Computed values

Compound; Symmetry; System; Theory; Remark; Result
amorphous InGaZnO_x (In/Ga/Zn molar ratio 2/1/2); -; "Ga atom (bonded to 4 O; 3.60 Å from the defect) at interstitial H (charge -1; as a hydroxyl; nearest metals Zn at 2.3 Å, Zn at 2.4 Å, In at 2.4 Å, Zn at 2.5 Å and Ga at 3.3 Å)"; HSE06 on r²SCAN geometries; "such values missed their lab check; a learned potential made the glass; it may ionize in a larger cell; metals trap two of the electrons, and in HSE06 such forms are almost never as stable as charge +1; the sign means little, as η is near 1"; ⁷¹Ga quadrupole coupling constant (C_Q) -8.6 MHz
alpha-Al2O3; R-3c; pair made of a gallium atom occupying an aluminum lattice site and a zinc atom occupying an aluminum lattice site (Ga_Al–Zn_Al), charge 0, spin 1/2, about C1 symmetry, nucleus: Zn with 5 O at 1.91 to 2.16 Å, part of the defect, 2.26 Å from the atom with the most spin; PBEsol on HSE06 geometries; HSE06, which gave the structure, may spread the hole too far; "⁶⁷Zn electric quadrupole coupling e²qQ/h 27.4 MHz; Voronoi spin population of the atom 0.097 electrons"
nitrogen adatom on the (110) face of molybdenum with a pre-existing C5H5 adlayer of 2.3 rings per nm²; -; 1.75 nm² cell; rev-vdW-DF2; -; shortest N-Mo distance (adsorbate N, surface Mo) 1.96 angstrom
single O vacancy near where HfO2 meets the Ga-terminated (001) face of GaAs; -; 3.5 Å into the amorphous HfO2 from interface 2, the lower cation-terminated (001) face of GaAs against HfO2, at a site bonded to 2 Hf; HISS; "one site in one model; shallow levels aren't counted; includes a wider rearrangement of the stack; the defect moves or rebonds away from this site; a lower structure may be missing"; charge state stable throughout the band gap of GaAs 2 e
O interstitial near the GeO2–Ge(001) interface; -; 5.2 Å into the amorphous GeO2 from interface 1, bonded to 1 Ge + 1 O at charge 0, bonded to 2 Ge at charge -2, Fermi level at the VBM of Ge, against O2 molecules; HISS; "one site in one model; not checked against measurements"; formation energy of the 0 charge state 0.87 eV
reactant complex of the gas-phase silylation Co(acac)2 + SiHCl3 → Co(SiCl3)(acac) + Hacac; -; "quartet; Hacac: acetylacetone (enol), acac: acetylacetonate"; PBE0-D3(BJ)//ωB97X-D3(BJ); not checked against measurements; enthalpy change from the free reactants at 298 K -23.6 kJ mol⁻¹
bare hexagonal La2O3(0001); -; ordered monolayer of the sulfonic acid C12H26O3S (R-SO3H → RSO3* + H*, R = dodecyl, H* on a surface anion), 3.74 molecules per nm², 2 per cell; rev-vdW-DF2; includes a rearrangement of the surface; "tail gauche bond count 0 per cell; average number of bonds anchoring the adsorbate to the surface 4.5 per molecule; bond length ⟨r(O_mol–La_surf)⟩ 2.85 angstrom"
amorphous In-Ga oxide (In:Ga = 1:2); -; "O atom (bonded to 1 In and 2 Ga; 3.63 Å from the defect) at interstitial H (charge +1; as a hydroxyl; nearest metals Ga at 2.5 Å, Ga at 2.7 Å, Ga at 2.7 Å, In at 2.7 Å and Ga at 3.3 Å)"; DFT (r2SCAN); "not checked against measurements; a learned potential made the glass; without the cell's charged background, about 0.2 eV higher per unit of positive charge; with the core hole its sign may differ"; "initial-state ΔBE(O 1s) vs. the O mean in the defect-free film 0.40 eV; initial-state O 1s core-level shift (CLS) from the same atom's binding energy in the pristine structure 0.15 eV"
gaseous Fe(C10H16NO2)(hmds) (C10H16NO2 has SMILES CC([O-])=CC(C)=NCC1CCCO1); -; from the crystal with space group P21/c, 4 formula units per primitive cell; rev-vdW-DF2; -; "total dipole moment 5.93 D; mean Fe–O bond distance 2.064 angstrom; mean Fe–N bond distance 1.958 angstrom"
NH3-assisted hydrolysis of the Si–N bond in the silicon nitride cluster model Si(NH2)2(OH)-N(SiH3)2 in aqueous solution; -; 3 further explicit waters, etchant at 1 mol/L, associative path; r²SCAN-D4/SMD//B3LYP-D4; this method missed its lab check; "Gibbs free energy of association of the separated reactants into the reactant complex at 25 °C 11.7 kJ mol⁻¹; Gibbs activation energy ΔG‡ of TS1 measured from the separate reactants (2 H transfers with formation of the Si-O bond, 25 °C) 43.6 kJ mol⁻¹; ΔG_IM relative to the sum of the isolated reactants (adduct intermediate, T = 25 °C) 2.6 kJ mol⁻¹; ΔG_TS2 relative to the free reactants (Si-N breaking, T = 25 °C) 54.3 kJ mol⁻¹; product-complex free energy at 25 °C, referenced to the free reactants -31.9 kJ mol⁻¹"
amorphous InGaZnO4 with 6.9 OH per nm²; -; "band of the torsion of OH bonded to Ga (mixed with the rock of CH3 bonded to Sn; one mode per cell) at the reacting site after the step O-SnMe3* + H2O → O-SnMe2(OH)* + CH4 (earlier: SnMe4 binds at O-H and loses Me as CH4), 1.2 nm² cell"; r²SCAN+rVV10; "one small patch, and a learned potential made the glass; the product may have lower forms"; assigned motion's contribution to the vibrational band 61 %
Sr-substituted wurtzite Zn0.67Mg0.33O (16.7% cation-site substitution); -; stress-free, one quasi-random Zn24Mg16Sr8O48 cell; r²SCAN+rVV10; -; "CN_eff(O) 3.6; average first-shell bond length of O 2.002 angstrom"
amorphous InGaZnO_x (In/Ga/Zn molar ratio 5/1/3); -; "Zn atom (bonded to 4 O; 2.97 Å from the defect) at an O vacancy holding one H (charge -1; as H on metal; the missing O was bonded to 2 In and 2 Zn; nearest metals In at 1.7 Å, In at 2.0 Å, Zn at 2.3 Å, Zn at 2.9 Å and Ga at 3.6 Å)"; DFT (r2SCAN); "not checked against measurements; a learned potential made the glass; it may ionize in a larger cell; metals trap two of the electrons, and in HSE06 such forms are almost never as stable as charge +1; without the cell's charged background, about 0.2 eV higher per unit of positive charge; with the core hole its sign may differ"; "initial-state ΔBE(Zn 1s) vs. the Zn mean in the defect-free film 0.00 eV; initial-state Zn 1s core-level shift (CLS) from the same atom's binding energy in the pristine structure -0.18 eV"
β-ZrF4(100) with one added ZrF4 unit; -; reaction Zr* + en(g) → Zr(en)* (en = ethylenediamine) at the added Zr atom (originally bonded to 6 F), 1.54 nm² cell; rev-vdW-DF2//r²SCAN+rVV10; not checked against measurements; ΔE_rxn for the ligand-uptake step -2.88 eV
CaF2; Fm-3m; pair made of an yttrium atom occupying a calcium lattice site and a native fluorine interstitial (Y_Ca–F_i), in its lowest form at each charge; DFT (r2SCAN); not checked against measurements; "relaxation volume in charge state +1 with the Fermi level at the valence band maximum 6.3 Å3; relaxation volume of the defect with charge +1, electron chemical potential at the CBM 17.0 Å3"
gaseous Al2(C6H14NO)2(tBu)4 (C6H14NO has SMILES CC(C)(C)NCC[O-]); -; from the crystal with space group P21/c, 2 formula units per primitive cell, hypothetical packing copied from the Ga analogue; rev-vdW-DF2; -; "total dipole moment 0.17 D; mean Al–O bond distance 1.881 angstrom; mean Al–C bond distance 2.024 angstrom"
O vacancy with added N near the interface of SiO2 on the polar faces of Al0.25Ga0.75N; -; 1.0 Å into the amorphous SiO2 from interface 1, the metal face, (0001), of Al0.25Ga0.75N against SiO2; TASK; "one site in one model; shallow levels aren't counted"; "charge state with minimum formation energy at the Al0.25Ga0.75N VBM 2 e; q(E_F = E_CBM), Al0.25Ga0.75N -1 e"
near-interfacial oxygen vacancy in the HfSiO4/Si(001) system; -; 0.7 Å into the amorphous HfSiO4 from interface 2, the lower (001) face of Si against HfSiO4, at a site bonded to 2 Hf + 1 Si; hybrid DFT (HSE06); one site in one model; "total spin magnetic moment (q = +2) 0.00 μ_B; smallest Hf-Hf interatomic distance across the vacant site (charge state +2) 3.24 angstrom"
4H-SiC; P63mc; Co on Si's site, 4H polytype, charge +1, on the Si site with 4 C at 1.89 to 1.90 Å, atom: Si with 4 C at 1.87 to 1.91 Å, 3.1 Å from the defect; HSE06 ΔSCF on r²SCAN geometries; "such values missed their lab check; the frozen core may make Si's shifts 10 to 20% too large"; "silicon 2p core-electron binding energy minus its value at the same site in the defect-free lattice 0.40 eV; ΔE_B(Si 2p) relative to the perfect-crystal Si site average 0.42 eV"
amorphous In-Zn-O with In:Zn = 1:3; -; "In atom (bonded to 5 O and 1 H; to 6 O without the defect; 2.07 Å from the defect) at an O vacancy holding one H (charge -1; as H on metal; the missing O was bonded to 2 In and 2 Zn; nearest metals Zn at 1.9 Å, In at 1.9 Å, Zn at 2.1 Å, In at 2.4 Å and Zn at 2.7 Å)"; DFT (r2SCAN); "not checked against measurements; a learned potential made the glass; it may ionize in a larger cell; metals trap two of the electrons, and in HSE06 such forms are almost never as stable as charge +1; without the cell's charged background, about 0.2 eV higher per unit of positive charge; with the core hole its sign may differ"; "initial-state ΔBE(In 1s) vs. the In mean in the defect-free film 0.10 eV; initial-state In 1s core-level shift (CLS) from the same atom's binding energy in the pristine structure 0.23 eV"
reaction Co(iPr-dad)2(g) + Si2Cl6(g) + H2(g) → CoSi2(s) + 6 C2H4(g) + 4 HCN(g) + 6 HCl(g); -; iPr-dad: 1,4-diisopropyl-1,4-diazabutadiene; optB88-vdW//rev-vdW-DF2; this method missed its lab check, putting depositions too far uphill; "E_elec(products) − E_elec(reactants) 14.10 eV; Gibbs free energy of reaction at 200 °C and 1 bar partial pressure of each gas 3.06 eV; Gibbs free energy of reaction at 300 °C and 1 bar partial pressure of each gas 1.03 eV; Gibbs free energy of reaction at 400 °C and 1 bar partial pressure of each gas -0.99 eV"
IrSi; Pnma; MnP-type structure, axes b < a < c, in shear on (101) along [010], other stresses relaxed; DFT (r2SCAN); "this method missed its lab check; in r2SCAN an instability sets in before the peak"; "τ_ideal (true shear stress, first peak) 11.3 GPa; normalized ideal shear strength τ_max/G 0.098"
the reaction IrCl(CO)3* → Ir(CO)3* + Cl* on Ir(111) precovered with 5.8 NH per nm²; -; 1.03 nm² cell; RPBE//rev-vdW-DF2; "a bond is so stretched that an adsorbate may be little more than its pieces; the layer rearranges into a higher form than its reference, and a lower one may exist; the saddle has no imaginary mode on a rigid slab"; reaction barrier measured from the adsorbed reactant 0.36 eV
ordered Ga0.25Al0.75P; P-43m; molybdenum interstitial (Mo_i), an ordered alloy; r²SCAN with HSE06 band edges; "a lower state may be missing; less sure for a partly filled d or f shell; a charge may not be stable; an unsure finite-size correction"; "E(+2/+3) - E_VBM 0.05 eV; E_CBM - E(+2/+3) 2.25 eV"